- dimerized Si(100)-(2×1) with one terminal Si-H bond per dimer atom, etch step (*O)(*Si)(*SiH)SiH + HCl(g) → (*O)(*SiH)SiHCl + *SiH (HCl breaking the Si-Si back bond; O inserted in one of its back bonds), 1.18 nm² supercell: rev-vdW-DF2//r²SCAN+rVV10 (remark: not checked against measurements) pre-reaction adsorption energy (negative = favorable) -0.17 eV, reaction energy from separated reactants to product -0.84 eV
- Mo(NH3)Cl5 on Mo/N-terminated β-Mo2N(001): rev-vdW-DF2 (remark: some starts fell apart, so it may be short-lived) net Bader charge of the adsorbate -1.29 e, ΔΦ_ads at an area of 1.08 nm² per adsorbate 0.27 eV, maximum harmonic vibrational wavenumber of the adsorbate 3455 cm^-1
- gas-phase dissociative ionization e⁻ + SnMeBr → SnBr⁺ + CH3 + 2 e⁻: B2GP-PLYP-D3(BJ)//ωB97X-D3(BJ) (remark: not checked against measurements) thermodynamic threshold (T = 0 K) 9.34 eV
- InGaZnO4 (amorphous), O atom (bonded to 1 In, 1 Ga and 2 Zn; 2.80 Å from the defect) at an O vacancy holding two H (charge +2; as one H on metal and a hydroxyl; the missing O was bonded to 2 In, 1 Ga and 1 Zn; nearest metals In at 2.0 Å, Zn at 2.1 Å, Ga at 2.3 Å, In at 2.8 Å and Zn at 3.2 Å): r2SCAN (remark: not checked against measurements; a learned potential made the glass; without the cell's charged background, about 0.2 eV higher per unit of positive charge; with the core hole its sign may differ) initial-state O 1s core-level binding energy shift relative to the O average in the defect-free film 0.51 eV, ΔEB(O 1s, initial state) with respect to the same site in the defect-free cell 0.50 eV
- Si2H6* on Br-precovered Mo(110), 6.2 Br nm⁻², 1.12 nm² surface supercell: rev-vdW-DF2 (remark: an adsorbed state may be short-lived; only a state on top of the layer, and a chemisorbed one may have been missed; it may split as it lands) length of the longest Si-H bond within the adsorbed species 1.50 angstrom, Si–Si bond length in the adsorbate 2.34 angstrom
- a-HfO2 (6.7 OH/nm²), reaction O-H* + HfCp2Me2 → O-Hf(C5H5)2Me* + CH4 (HfCp2Me2 = bis(cyclopentadienyl)dimethylhafnium) at a full inhibitor layer of (dimethylamino)trimethylsilane (bound by SiMe3(NMe2) + H* → SiC3H9* + C2H7N; 2.5 per nm²), 1.19 nm² surface unit cell: r²SCAN+rVV10 (remark: one patch of a glass that a learned potential made) d(H–C) of the reacting pair at the TS 1.43 angstrom, d(Hf–O) of the reacting pair at the TS 2.20 angstrom, d(O–H) of the reacting pair at the TS 1.18 angstrom, d(Hf–C) of the reacting pair at the TS 2.56 angstrom
- a-SiO2 (4.1 OH/nm²), reaction O-H* + Ru(PhEt)(Et-chd) → O-Ru(PhEt)(Et-chd·H)* (Ru(PhEt)(Et-chd) = (1-ethyl-1,4-cyclohexadiene)(ethylbenzene)ruthenium) at a full inhibitor layer of trimethoxy(propyl)silane (bound by Si(nPr)(OMe)3 + H* → SiC5H13O2* + CH4O; 2.8 per nm²), less one molecule per cell,, 1.45 nm² surface unit cell: HSE06-D3(BJ)//r²SCAN+rVV10 (remark: not checked against measurements; from a constrained structure, not a true saddle; one patch of a glass that a learned potential made; the slab has a lower form) TS energy relative to separated reactants 1.43 eV, activation energy Ea referenced to the adsorbed state 2.45 eV, shift of the transition-state energy by the inhibitor, inhibited less uninhibited surface, each at its best site 2.23 eV
- gas-to-solid reaction forming one PtSi(s) from Pt(PF3)4(g) and 1/3 Si3H8(g), with 4 PF3(g) and 4/3 H2(g) as by-products: ωB97M(2) with measured sublimation enthalpies and rev-vdW-DF2's formation energy of the solid (remark: the same calculation in ωB97M-V missed its lab check) ΔrH(298 K) 0.31 eV
- gaseous WF5(NEt2)⁺, doublet, cation of: (diethylamido)pentafluorotungsten: ωB97X-D3(BJ) (remark: the ion is at best metastable) Hirshfeld atomic charge of W 1.05 e, min. signed Hirshfeld charge on one F atom -0.11 e, highest Hirshfeld charge on any F atom -0.09 e, Hirshfeld charge on the NEt2 ligand 0.51 e, Hirshfeld atomic spin population of tungsten 0.03, minimum stockholder (Hirshfeld) spin population at an individual F atom -0.01
- gas-phase reaction IrHF4 → IrF3 + HF: transition-state theory on ωB97M(2)//PBE0-D3(BJ) (remark: not checked against measurements; spin-orbit coupling is treated only roughly; a ground state's spin is unsure) log10 of the high-pressure-limit unimolecular rate constant k∞ in s⁻¹ at 200 °C 6.2, log10 of the high-pressure-limit unimolecular rate constant k∞ in s⁻¹ at 300 °C 7.5, log10 of the high-pressure-limit unimolecular rate constant k∞ in s⁻¹ at 400 °C 8.4
- Mo(OH)Cl4(a) → MoCl4(a) + OH(a) at the Si-terminated Mo3Si(110) surface: optB88-vdW//rev-vdW-DF2 (remark: the same calculation in rev-vdW-DF2 missed its lab check) Ea from the adsorbed reactant 0.20 eV
- prereaction complex for the ligand exchange MoO2Br2(g) + BH3(g) → MoH(O)2Br(g) + BH2Br(g), singlet spin state: ωB97X-D3(BJ) entropy with respect to the infinitely separated reactants (298 K, 1 bar) -146.0 J/(mol K), molybdenum–boron interatomic distance for the additional bond joining the reactants 2.39 angstrom, MBO of the extra Mo–B bond between the two reactants 0.28, oxygen–boron interatomic distance for the additional bond joining the reactants 1.47 angstrom, MBO of the extra O–B bond between the two reactants 0.85, total Hirshfeld charge of the reactant 1 fragment 0.09 e
- w-AlN, interstitial carbon atom (C_{i}), total spin moment of 2 μB in the 0 charge state and 1 μB in the -1 charge state, with a metastable structure in the 0 charge state: r2SCAN (remark: the spin is unsure; such energies were too low in their lab check) vertical transition energy for radiative electron capture, initial charge state 0 0.68 eV, vertical excitation energy from the defect level to the CBM, initial charge state -1 2.85 eV, vertical photoluminescence energy for hole capture at charge -1 2.06 eV, vertical excitation energy from the VBM to the defect level, initial charge state 0 4.23 eV
- B-Ta2O5 in C2/c, #15, lanthanum-on-tantalum substitution (LaTa): DD-RSH-CAM distance between La and its nearest neighbor O in the 0 charge state 2.24 angstrom, lanthanum displacement from the lattice site in the 0 charge state 0.44 angstrom, distance between La and its nearest neighbor O in the -2 charge state 2.19 angstrom, lanthanum displacement from the lattice site in the -2 charge state 0.25 angstrom
- β-Si3N4(0001) surface with 6.0 OH and 6.0 NH groups per nm², surface O atom (bonded to Si, and to Hf of the adsorbate; accepting an H bond from N; level with the adsorbate-free surface's top heavy atom) beside the adsorbed product of the step O-H* + Hf(NMe2)4 → O-Hf(NMe2)3* + HNMe2, surface concentration Γ = 0.67 nm⁻²: r²SCAN+rVV10 (remark: the surface is metastable, as it has a lower form; the product may have lower forms) d_O-Si 1.61 angstrom, surface–adsorbate O–Hf bond length 2.03 angstrom, r(H···A) as hydrogen-bond acceptor from N–H 2.18 angstrom
- the reaction CN* → C* + N* on Si-terminated tetragonal MoSi2(112): harmonic transition-state theory on RPBE//rev-vdW-DF2 (remark: the surface itself rearranges; a much lower path may exist) base-10 logarithm of the forward reaction rate constant in s⁻¹ at 200 °C -13.0, base-10 logarithm of the forward reaction rate constant in s⁻¹ at 300 °C -8.8, base-10 logarithm of the forward reaction rate constant in s⁻¹ at 400 °C -5.8, lg(k_rev/s⁻¹) at 300 °C, site-normalised, unit coverages -3.9
- near-interface oxygen vacancy in a-HfO2/a-InGa3Zn2O8, mixed Ga/In coordination (2 Ga, 1 In), 6.3 Å inside a-InGa3Zn2O8 from interface 1: TASK (remark: one site in one model; a nearby site is lower; a lower state of another sort isn't counted; a lower structure may be missing; the same calculation in HSE06 missed its lab check) effective correlation energy U for defect charge q = +1 -1.23 eV
- Al3Sc in Pm-3m, #221, H bound to the Sc vacancy, H coordination: 4 Al + 1 Sc, incl. E_f of the Sc vacancy, μ_H from H2(g), μ_Sc from elemental Sc: RPBE on rescaled r²SCAN geometries (remark: not checked against measurements) solution energy E_sol excluding zero-point energy 2.84 eV, impurity solution energy after r2SCAN zero-point correction 2.84 eV
- the reaction CH3* → CH2* + H* on Al/Ni-terminated NiAl(110): optB88-vdW//rev-vdW-DF2 (remark: the same calculation in rev-vdW-DF2 missed its lab check) Ea from the adsorbed reactant 0.92 eV
- bare (0001) face of ruthenium, HfCl4 adsorbed on a full inhibitor layer of bis(dimethylamino)dimethylsilane (bound by SiMe2(NMe2)2 → SiC6H17N2* + ½ H2; 1.9 per nm²), less one molecule per cell,, 1.57 nm² surface unit cell: rev-vdW-DF2//r²SCAN+rVV10 (remark: not checked against measurements) E_ads of the molecule (negative = bound) -2.64 eV
- S-substitutional I in freestanding ML 2H-WS2: dielectric-dependent range-separated hybrid r²SCAN (remark: such values missed their lab check) (+1/0) CTL above the VBM 1.68 eV, (+1/0) CTL below the CBM 1.24 eV, (+1/0) charge transition level relative to the vacuum level -4.75 eV, (0/-1) CTL above the VBM 2.64 eV, (0/-1) CTL below the CBM 0.29 eV, (0/-1) charge transition level relative to the vacuum level -3.80 eV
- amorphous In-Ga-Zn-O (In:Ga:Zn = 2:1:3), Ga atom (bonded to 4 O; 3.89 Å from the defect) at an O vacancy (charge +2; the missing O was bonded to 2 In, 1 Ga and 1 Zn; nearest metals In at 2.2 Å, Ga at 2.3 Å, In at 2.3 Å, Zn at 2.9 Å and Zn at 3.4 Å): HSE06 on r²SCAN geometries (remark: such values missed their lab check; a learned potential made the glass; includes a lasting rearrangement of the glass) ⁷¹Ga QCC (C_Q) 22.3 MHz
- S-substitutional Ga in freestanding ML 2H-MoS2: r²SCAN+rVV10 with spin–orbit coupling (remark: such values missed their lab check) (+1/0) CTL above the VBM 0.43 eV, (+1/0) CTL below the CBM 1.30 eV, (+1/0) charge transition level relative to the vacuum level -5.70 eV, (0/-1) CTL above the VBM 1.39 eV, (0/-1) CTL below the CBM 0.34 eV, (0/-1) charge transition level relative to the vacuum level -4.73 eV
- Si-N bond-breaking step in wet etching of SiBN (modeled by the Si(NH2)3-NHBH2 cluster) by liquid water, associative reaction in pure water with 3 more waters included explicitly: ωB97M-V/C-PCM//B3LYP-D4 (remark: this method missed its lab check) Gibbs free energy change from the separated reactants to the product complex at 25 °C -49.6 kJ mol⁻¹